Simulation summary

paired La_Hf and V_O at the 180° DW on (010) in o-HfO2 (Pca2_1), with the tetragonal pattern reversed and the polar layers in register, which is locally Pbca, charge +1, defect at (0, 0, 0) and (0.25, -0.25, 0.25) of the non-polar parent's cell, 3-fold O site, one defect per 53 Å² of wall; r²SCAN+rVV10; d_min(La) at the lowest-energy domain-wall site: 2.28 angstrom; Bader charge of La at its most stable site at the domain wall: 2.13 e; smallest La bond length, lower-energy domain: 2.28 angstrom; Bader partial charge of the lanthanum atom in its preferred domain: 2.13 e
CH3CH2CH3 on Al/Sc-terminated Al3Sc(111); detailed balance with unit sticking on r²SCAN+rVV10//rev-vdW-DF2 (remark: the same calculation in rev-vdW-DF2 missed its lab check on binding energies); log₁₀ of the desorption rate coefficient in s⁻¹ at 200 °C: 11.4; log₁₀ of the desorption rate coefficient in s⁻¹ at 300 °C: 12.0; log₁₀ of the desorption rate coefficient in s⁻¹ at 400 °C: 12.4
gas-phase dissociative electron attachment e⁻ + InMe(OSiH3) → InMe + SiH3O⁻; CCSD(T)//ωB97X-D3(BJ) (remark: not checked against measurements); 0 K thermochemical threshold energy: -0.47 eV
O_i defect in amorphous In-Zn oxide, cation ratio In:Zn = 1:1, at a site where it rests at charge 0 as a peroxide ion, with O bonded to In at 2.19 Å, In at 2.23 Å, In at 2.30 Å, and O bonded to Zn at 1.99 Å, In at 2.27 Å; HSE06 hybrid DFT (remark: a learned potential made the glass; not checked against measurements, and a related check on crystals missed; one site in one model; includes a lasting rearrangement of the glass); transition level ε(0/2-) measured from the VBM: 1.13 eV